Calculated properties

LiCo4CuSi2 [P4/mmm, #123] by r²SCAN (remark: the magnetic order is undecided) => magnetization M 0.00 Bohr magnetons per atom
CaNi4P2(221) surface [P42/mnm, #136], no spin by r²SCAN => E_surf 1.43 J/m2
Ag3CdFe3F14 [R-3m] by r2SCAN, by a search for non-collinear orders => net magnetic moment (non-collinear calculation) 0.00 μB per formula unit
YNiO(PO4) [P21/c, #14] by r2SCAN+U+rVV10 => largest local moment 1.71 μB, μ0M 0.00 T, E(lowest non-FM order) − E(FM) -1.2 meV per magnetic atom
Ba3FeTiN4 [Pnna, #52] by r²SCAN => E_f -0.96 eV/atom
MnAlF7 [C2221, #20], reaction: cathode_Li by the RPA on a reaction (on r2SCAN's orbitals, with some energies from r2SCAN+U) (remark: from its rivals and with the correction of another form of a product) => average potential for lithium uptake down to 1.5 V in the random phase approximation 3.54 V
BaGdO [P4/nmm, #129] by r²SCAN => V/N 35.0 Å³/atom
ordered Mg0.5Cd0.5O [R-3m, #166] by the RPA on formation and cohesion (on r2SCAN's orbitals) => RPA atomization energy per atom 3.93 eV/atom, energy of formation from the elements within the RPA -2.10 eV/atom
In5SnBi3(310) surface [P-43m, #215] by r2SCAN+rVV10 => E_surf 0.53 J/m2
Hf2SiAs3 [P-4m2, #115] by r²SCAN => E_f -0.80 eV/atom
KFeO2(100) surface [Fdd2, #43] by r²SCAN => E_surf 0.68 J/m2
SrLa3SbSe4 [C2/m, #12] by r²SCAN => V/N 32.0 Å³/atom